Task: estimate the HSE06 on r2SCAN geometries result for an O atom (of a hydroxyl; neighbours Zn at 2.04 Å (which has 4 O), In at 2.21 Å (6 O), In at 2.27 Å (5 O); H at 0.981 Å; 0.98 Å from the defect) at interstitial H (charge +1; as a hydroxyl; nearest metals Zn at 2.4 Å, Zn at 2.5 Å, In at 2.6 Å, In at 2.7 Å and In at 2.9 Å) in amorphous In-Zn oxide (In:Zn = 2:1) (remark: such values missed their lab check; a learned potential made the glass).
Answer: ¹⁷O quadrupole coupling constant (C_Q) -5.33 MHz and quadrupolar asymmetry 0.09

Q: What does B2GP-PLYP-D3(BJ)//ωB97X-D3(BJ) give for the CH3CHN⁺ (rearranged structure) + CH3⁻ ion-pair channel of electron collisions with NiPr in the gas phase (parent molecule: isopropylnitrene) (remark: not checked against measurements)?
A: The reaction threshold energy from thermochemistry at 0 K is 7.23 eV.

Q: What does r2SCAN+rVV10 give for 3L WS2 (AbA BaB AbA) (anion positions in capital letters, lowest atomic plane first)?
A: The lattice parameter fixed to that of the isolated monolayer is 3.173 Å.

Q: What does optB88-vdW//r2SCAN+rVV10 give for the reaction O-H* + Mo(PhEt)2 → O-Mo(PhEt)(PhEt·H)* (Mo(PhEt)2 = bis(ethylbenzene)molybdenum) at a full inhibitor layer of butylphosphonic acid (bound by BuPO3H2 + OH* → PC4H10O3* + H2O; 3.4 per nm²), less one molecule per cell, on amorphous SiO2 with 4.1×10¹⁴ OH/cm² (1.45 nm² periodic slab model) (remark: not checked against measurements; a spectator ligand has slipped on or left its metal; an unconfirmed saddle; one patch of a glass that a learned potential made; the slab has a lower form)?
A: The transition-state level, with the zero of energy at the separated reactants is 1.55 eV, the activation energy from the adsorbed state is 2.75 eV and the TS energy on the inhibited surface relative to that on the uninhibited surface, each at its best site is 2.05 eV.